Computed values

Formula; Space group; Functional; Result
Cu₂WTe₄; I-42m; r2SCAN+rVV10; "Pugh's ratio B/G 1.45; longitudinal sound velocity 2.68 km/s; speed of sound (transverse waves) 1.61 km/s; mean sound velocity v_m 1.78 km/s; Debye temperature T_D 175 K; minimum phonon thermal conductivity 0.36 W m-1 K-1"
SrYAuTeSe₂; Cmcm; r2SCAN+rVV10 shifted to the HSE06 gap; "computed E_onset − E_g 0.25 eV; direct-transition absorption onset at α = 10 × 10⁴ cm⁻¹ 2.88 eV; direct absorption coefficient at 589 nm 2.4 per μm; η_max of an ideal 0.5 μm thick solar cell (direct transitions only) 23.2 %"
CsBiFeCl6; C2; r2SCAN+U+rVV10; "absolute value of the nuclear quadrupole coupling constant of bismuth 31.8 MHz; highest-frequency Bi NQR line 5.28 MHz; main component V_zz of the EFG tensor at Fe 21.2 ×10²¹ V/m²; EFG asymmetry (Fe) 0.10"
AlCrAsO₆; P-31c; r2SCAN+U; density of states at the Fermi energy 0.22 per eV per atom